Simulation summary

| compound | space group | functional | max. atomic spin moment m_s [Bohr magnetons] |
|---|---|---|---|
| Cs2NaNi3F12 | C2/m | PBE+U | 1.080 |
| AlFe2O4 | R3m | PBE+U | 4.300 |
| Co4ZnO7 | C2/c | PBE+U | 2.930 |
| FeMnF4 | Cmmm | RPBE | 4.107 |